First-principles data

DFT (PBEsol) predicts that Ag on the Si site in Co3Si (P6_3/mmc, hexagonal) (1/6 substitution) has a substitution energy of 3.76 eV. r2SCAN meta-GGA predicts that ordered In1.5Al0.5NP (Pmm2, orthorhombic) has an a of 3.692 Å, a b of 7.656 Å and a c-axis length of 5.290 Å. DFT (PBEsol) predicts that the (010) TaMoN surface (Cm, monoclinic) (thickness t = 4.4 Å) has a work function φ of 3.80 eV. r²SCAN+rVV10 predicts that a free-standing 2D crystal of ordered BiSbS0.5Te2.5 (P2/m, monoclinic) (layer number N = 1) has a conduction-band effective mass of 0.12 m_0. MACE-MPA-0 (machine-learned potential) gives a neutral S interstitial in HgZn2S2Se (R3m, rhombohedral) (24-atom cell, chemical potentials of the pure elements) a defect formation energy of 2.12 eV. PBE0 predicts that α-YSF has a computed maximum gap around the Fermi energy of 2.949 eV and a computed energy of the lowest unoccupied state relative to the highest occupied state of 2.949 eV. HISS predicts that a neutral missing S atom (next to 2 As) in a sheet of AsS2 (calculated in a cell of 30 atoms) has a computed maximum gap around the Fermi energy of 2.855 eV and a computed energy of the lowest unoccupied state relative to the highest occupied state of 2.855 eV. r2SCAN meta-GGA predicts that B on the Ge site (site 10 of 12) in ordered Sn0.25Ge0.75 (Cm, monoclinic) (1/36 substitution) has a N(E) within ~0.4 eV of EF of 0.095 states/eV per atom. PBEsol+SOC gives ZrMoO4 (I4_1/amd, tetragonal) a conduction-band effective mass of 0.82 m_0. HISS predicts that the (101) Y3Ni2Zn surface (P4/mmm, tetragonal) (thickness t = 6.5 Å) has a N(E) within ~0.2 eV of EF of 0.572 states/eV per atom. SCAN+rVV10 gives Ra substituting for Ba (site 1 of 3) in Ba5Sb4 (P21/c) (1 in 20) (remark: doubtful: it includes the strain energy of another functional's geometry) a substitution energy of 0.32 eV. HSE06 hybrid DFT gives SrTaF7 (P2_1/m, monoclinic) an enthalpy of formation of -3.68 eV per atom. r2SCAN meta-GGA predicts that ordered GaP0.6As0.4 (C2, monoclinic) has a cell volume per atom of 21.2 A^3/atom. HSE12s gives the (101) RbMnP surface (P4/nmm, tetragonal) (thickness t = 14.5 Å) (remark: doubtful: it includes the strain energy of another functional's geometry) an E_surf of 0.45 J/m2. r2SCAN meta-GGA predicts that a neutral Se vacancy (site 3 of 3) in Zn4SSe3 (P3m1) (32-atom cell, from the pure elements) has a defect formation energy of 3.92 eV. MS-PBEl gives the (100) Zr2VN2 surface (C2/m, monoclinic) (thickness t = 9.0 Å) a N(E) within ~0.2 eV of EF of 0.376 states/eV per atom and a spin polarization around the Fermi energy of 11.61 %.